| Formula | Space group | System | Functional | Remark | Result |
|---|---|---|---|---|---|
| orthorhombic La₄PdO₈ | Cmmm, #65 | - | HSE06 | doubtful | m_h* (harmonic average over directions) 2.608 m₀ |
| triclinic Cs₂H₂SSe | P1̄, #2 | - | WC | doubtful | m_h* (harmonic average over directions) 0.997 m₀ |
| C3H9ClSi | P21/m | at 4 GPa | LDA | - | m_h* (harmonic average over directions) 1.432 m₀ |
| CdBr2 | - | sheet | GLLB-SC | doubtful | m_h* (harmonic average over directions) 1.053 m₀ |
| orthorhombic H₄CuO₂Cl₂ | Pmna, #53 | - | rev-vdW-DF2 | - | m_h* (harmonic average over directions) 1.430 m₀; highest spin magnetic moment among all atomic sites 0.584 μ_B |
| orthorhombic WSnO₄ | - | applied [001]–[100] shear of +1.5% | r2SCAN | - | m_h* (harmonic average over directions) 1.796 m₀; strain energy 0.308 meV atom⁻¹; shearing stress 0.480 GPa |
| monoclinic MgCd₂Zn₃Te₆ | Cm, #8 | biaxial ε_∥ = -0.75%, (010) plane | PBEsol | - | m_h* (harmonic average over directions) 0.214 m₀; strain energy 0.921 meV atom⁻¹; average in-plane stress (σ_xx + σ_yy)/2 (tensile > 0) -0.580 GPa |
| C10H12N2O8S2 | P-1 | - | HISS | doubtful | m_h* (harmonic average over directions) 5.940 m₀ |
| Mg3ZnCd2S4Se2 | P1 | - | AM05 | - | m_h* (harmonic average over directions) 0.564 m₀ |
| tetragonal BaCa₂InO₄F | I4/mcm, #140 | - | r2SCAN | doubtful | m_h* (harmonic average over directions) 3.567 m₀ |
| rhombohedral B₇As₃Sb₄ | R3, #146 | biaxial ε_∥ = -2.4%, (0001) plane | GLLB-SC | - | m_h* (harmonic average over directions) 0.239 m₀ |
| C8H8O2Se2 | P-1 | on the lattice of C8H8O2S2 | HSE06+D3 | doubtful | m_h* (harmonic average over directions) 2.453 m₀ |